Simulation summary

We ran r2SCAN-D4/SMD//B3LYP-D4 on the aqueous cleavage of the Si-H bond of SiH-H on an edge of a ten-atom cage cut from silicon and capped with H, as on a (100) face (a cluster model of silicon) by OH⁻ with N(CH3)4⁺ (associative reaction path, 1 M etchant as a preformed complex, 3 added explicit waters) (remark: this method missed its lab check; in ωB97M-V/SMD it lies below a neighboring minimum, so is no barrier from that side) and found that its free energy of the third activated complex (H transfer) relative to the sum of the individual reactant free energies at 25 °C is 31.6 kJ/mol.
When aqueous-phase Si–N bond breaking by H3PO4 in silicon nitride modeled by the SiF3-NHSiH3 cluster (2 added explicit waters, c(etchant) = 1 mol/L, along the associative path) is calculated with PBE0-D3(BJ)/SMD//B3LYP-D4 (remark: this method missed its lab check; no saddle was found, so a constrained structure stands in for it), the G(TS3, Si-N breaking) − ΣG(isolated reactants) at 25 °C is 16.1 kJ/mol.
When the aqueous cleavage of the Si-N bond of SiF2-NH in the ring SiF2NH(SiH2NH) (a cluster model of silicon nitride) by F⁻ (3 further explicit waters, etchant at 1 mol/L, associative path) is calculated with ωB97M-V/SMD//B3LYP-D4 (remark: this method missed its lab check; no saddle was found, so a constrained structure stands in for it), the G(TS3, Si-N breaking) − ΣG(isolated reactants) at 25 °C is 1.1 kJ/mol.
We ran LC-ωPBE-D3(BJ)/SMD//B3LYP-D4 on the aqueous cleavage of the Si-O bond of Si-OH at a corner of the cube Si8O12, whose other corners bear H (a cluster model of SiO2) by HF (3 further explicit waters, etchant at 1 mol/L, associative path) (remark: this method missed its lab check; in ωB97M-V/SMD it lies below a neighboring minimum, so is no barrier from that side) and found that its G(TS3, Si-O breaking) − ΣG(isolated reactants) at 25 °C is 49.7 kJ/mol.